{"compound": "ScHf4Zn5", "space_group": "P4/mmm", "method": "r2SCAN meta-GGA", "V/N [A^3/atom]": 17.8}
{"compound": "FeGa4Al", "space_group": "I4/mcm", "method": "r2SCAN meta-GGA", "Fermi-level density of states [per eV per atom]": 0.33}